Calculated properties

At the DFT-HSE06 level, the sodium tungsten oxide Na2WO4 [Fd-3m] shows a calculated electronic band gap of 6.8 eV.
According to DFT-r2SCAN, RbSr3SbO6 [R-3c] has a ρ of 5.38 g/cc, a ΔE vs. competing phases of 61 meV/atom and a cohesion energy of 4.78 eV/atom.
According to DFT-HSE06, the silver copper iodide AgCuI2 [P-4m2] has a calculated electronic band gap of 2.4 eV.
At the DFT-r2SCAN level, Ba2Nb2O7 [Cmc21] shows a net magnetic moment μ of 0.0 Bohr magnetons per atom.